DFT results

Q: What does r²SCAN + a Boltzmann size-effect model give for niobium tin carbide MAX phase ((0001) single crystal, in-plane transport perpendicular to [11-20], fully diffuse surface scattering (p = 0)) (remark: not checked against measurements; its bulk resistivity comes from a calculation that missed its lab check)?
A: The resistivity at 295 K for a film thickness of 5 nm is 19.5 μΩ-cm, the resistivity at 295 K for a film thickness of 10 nm is 16.8 μΩ-cm and the resistivity at 295 K for a film thickness of 20 nm is 15.4 μΩ-cm.

Task: estimate the HSE06 on r²SCAN+rVV10 geometries result for NaCl-type Al0.67Sc0.33N with Ge on 18.8% of cation sites, compensated by 6.25% cation-site vacancies (cell and ions relaxed to zero stress, single Al20Sc16Ge9N48 SQS cell) (remark: not checked against measurements).
Answer: highest occupied level relative to that of the wurtzite phase, aligned at the anions 0.24 eV and conduction band edge position relative to the wurtzite conduction band edge, aligned at the anions -0.84 eV

Q: What does RPBE ΔSCF on r²SCAN+rVV10 geometries give for a Si atom (bonded to 3 H and Si; one of 4 alike) of gaseous neopentasilane (Si5H12) (isolated, in vacuum)?
A: The Si 2p3/2 binding energy (referenced to the vacuum level, calibrated to one measured line) is 106.25 eV and the Si 2p3/2 BE shift from Si with 4 bonded H neighbors in SiH4 vapor is -0.85 eV.

Q: What does transition-state theory on r²SCAN+rVV10 (no better than guessing on published processes) give for the initial uptake of MoOF4 with no inhibitor on bare W(110) versus amorphous Si3N4 with 4.3 NH2 and 4.3 NH per nm² (precursor at 10 Pa) (remark: this method missed its lab check on sticking probabilities; first steps on ideal surfaces, not a film's selectivity; one patch of a glass that a learned potential made; the slab has a lower form; this approach missed its lab check on selectivity; uptake on W(110) may be too high)?
A: The lg of the substrate-to-substrate uptake rate ratio, W(110) divided by Si3N4, T = 250 °C is 0.0, the lg of the substrate-to-substrate uptake rate ratio, W(110) divided by Si3N4, T = 400 °C is 0.0 and the lg of the substrate-to-substrate uptake rate ratio, W(110) divided by Si3N4, T = 550 °C is 0.1.

Task: estimate the B2GP-PLYP-D3(BJ)//ωB97X-D3(BJ) result for dissociative electron capture by gaseous SiClBr2 to give SiBr2 + Cl⁻ (remark: not checked against measurements).
Answer: thermochemical onset at 0 K -0.65 eV

Task: estimate the r²SCAN+rVV10 result for the etch step *Al + *NH2 + HCl(g) → *Al-Cl + NH3(g) (HCl turning NH2 into NH3) on NH2/NH3-terminated AlN(0001) (3:1 ratio, all topmost Al sites occupied) (computational cell spanning 1.00 nm² in the surface plane) (remark: the polar slab has an unscreened field; the saddle covers only a later part of the step; the saddle may be that of another motion).
Answer: zero-point correction to the activation barrier (from the start of the path) 0.03 eV and ΔE_ZPE of the transition state vs. separated reactants 0.22 eV

Task: estimate the HSE06 ΔSCF on r²SCAN geometries result for an O atom (neighbours Ga at 1.87 Å (which has 4 O), Zn at 1.97 Å (4 O), Zn at 2.04 Å (4 O), Zn at 2.16 Å (3 O); 2.62 Å from the defect) at an O vacancy holding two H (charge 0; as two H on metals; the missing O was bonded to 3 In and 1 Zn; nearest metals In at 1.8 Å, Zn at 2.0 Å, In at 2.2 Å, In at 2.6 Å and Ga at 3.5 Å) in amorphous InGaZnO4 (remark: not checked against measurements; a learned potential made the glass; includes a lasting rearrangement of the glass).
Answer: core-electron binding energy shift ΔCEBE of O 1s from the O mean in the defect-free film 0.59 eV

Q: What does DD-r²SCAN give for O-site C (CO) in monoclinic hafnium(IV) oxide (P21/c) (lowest-energy structure taken separately for each charge) (remark: not checked against measurements)?
A: The relaxation volume in charge state -2 with the Fermi level at the valence band maximum is 10.4 Å^3, the relaxation volume in charge state -2 with the Fermi level at the conduction band minimum is 7.9 Å^3, the dΔE_f/dε for (001) in-plane biaxial strain (positive in tension), q = -2, ε_F = 0 at the VBM is -151 meV/% and the rate of change of formation energy with axial tensile strain, stress applied along [100] only, charge -2, electron chemical potential at the valence band maximum is -150 meV/%.

Task: estimate the RPBE//r²SCAN+rVV10 result for the removal of one surface atom as ZnF2(g) on initially pristine wurtzite-phase ZnO (10-10) after 1 O → 2 F exchange at 1.5 O per nm² (simulation cell with a 1.34 nm² cross-section parallel to the surface) (remark: not checked against measurements; an upper bound).
Answer: energy required for removal at the least strongly held site found, any ligands being taken from the surface 2.14 eV

Task: estimate the DD-r²SCAN result for a monovacancy complexed with H at an interstitial site (V_Si–H_i) in c-elemental silicon (total spin moment of 0 μB in the +1 charge state and 1 μB in the 0 charge state) (remark: such values missed their lab check).
Answer: energy released on relaxing charge state +1 from the equilibrium geometry of charge state 0 to its own 0.14 eV, HR factor, q = +1, starting at the q = 0 geometry 11, ħΩ (charge +1, +1/0 configuration coordinate) 13 meV, energy released on relaxing charge state 0 from the equilibrium geometry of charge state +1 to its own 0.11 eV, HR factor, q = 0, starting at the q = +1 geometry 8.4 and ħΩ (charge 0, +1/0 configuration coordinate) 13 meV

Q: What does CCSD(T)//ωB97X-D3(BJ) give for the gas-phase ion-pair formation e⁻ + Me2S2 → CH3SSCH2⁺ (rearranged) + H⁻ + e⁻ (parent molecule: dimethyl disulfide) (remark: not checked against measurements)?
A: The thermochemical onset at 0 K is 10.12 eV.

Q: What does HSE06 on r²SCAN geometries give for a Zn atom (bonded to 5 O; 3.12 Å from the defect) at an O vacancy (charge +2; the missing O was bonded to 2 In and 2 Ga; nearest metals In at 2.2 Å, In at 2.5 Å, Ga at 2.5 Å, Ga at 2.6 Å and In at 3.0 Å) in amorphous oxide with a metal composition of In:Ga:Zn = 2:1:1 (remark: such values missed their lab check; a learned potential made the glass; includes a lasting rearrangement of the glass)?
A: The nuclear quadrupole coupling constant C_Q of ⁶⁷Zn is -19.9 MHz.